{"formula": "tetragonal GaAgZr2", "sg": "P4/mmm", "xc": "PBEsol", "lowest zone-centre optic mode frequency (negative when imaginary) [1/cm]": 107.8}
{"formula": "orthorhombic Ru3Ta2Nb", "sg": "Cmmm", "xc": "SevenNet-l3i5 (machine-learned potential)", "formation energy [eV atom⁻¹]": -0.27}